First-principles data

When KYO2 in R-3m is calculated with r2SCAN+rVV10, the elastic shear modulus is 57 GPa and the Young's modulus (Y) is 142 GPa.
We ran DFT-PBEsol on SrYZr8C3N7 in P2/m and found that its cell volume per atom is 12.7 A^3/atom.
When Mg4Si7O18 in Cccm is calculated with DFT (r2SCAN), the calculated E_gap is 4.52 eV.
We ran r2SCANh on TlCu16B15S32 in P-4 and found that its calculated E_gap is 2.44 eV.
We ran a learned potential, on a structure that the potential relaxed and DFT didn't on Zr5Co2Ni3InSn4 in C2 and found that its mean atomic volume of the structure optimised with a machine-learned potential and not with DFT is 18.97 A^3/atom, its E_f (MLIP energy and geometry, not DFT-relaxed) is -0.553 eV atom⁻¹ and its ML-potential decomposition energy (negative if stable, structure relaxed by the potential and not by DFT) is 87 meV/atom.
When CsMgGaTe3(010) in Cmcm is calculated with HSE06, as a correction to r2SCAN+rVV10, the HSE06 ionization potential is 2.77 eV and the EA (HSE06) is 1.55 eV.
When Ni2TiSn in P4/mmm is calculated with DFT (r2SCAN), the crystal density is 8.12 g/cm^3, the decomposition energy (negative if stable) is 189 meV/atom, the atomization energy per atom is 4.61 eV atom⁻¹ and the density of states at the Fermi level is 0.40 per eV per atom. Measurements on Ni2TiSn (AlCu2Mn type, Fm-3m) find a density of 8.35 g/cm³ (powder, X-ray density).
We ran DFT (r2SCAN) on IrPt3Sb4(10-13) in P-3m1 and found that its WF is 4.79 eV.